DFT results

Q: What does PBE+SOC give for Sn3Si4C5Ge2 (Cm)?
A: The calculated Eg is 0.0 eV.

Task: estimate the RPBE result for CaHfH6 (C2/m) (remark: doubtful: so small a gap may close between the k-points).
Answer: calculated Eg 0.1 eV

Q: What does DFT (PBE) give for YScTa2Ga4As4 (C222) (+2% uniaxial strain along [100], other dimensions held)?
A: The calculated Eg is 0.0 eV.

Q: What does HSE06@PBE give for CdZn3Se2Te2 (Pm)?
A: The calculated Eg is 1.5 eV.

Q: What does GW (G0W0@PBE) give for YAlO3 (R32) (+2% biaxial strain in the (0001) plane)?
A: The calculated Eg is 5.6 eV.

Task: estimate the WC result for L12 Ag3Mg.
Answer: calculated Eg 0.0 eV

Q: What does PBE+D3 give for InGa3Se4 (P3m1) (+1.5% uniaxial strain along [11-20])?
A: The calculated Eg is 0.4 eV.

Task: estimate the DFT (PBEsol) result for GeSi7 (P3m1).
Answer: calculated Eg 0.3 eV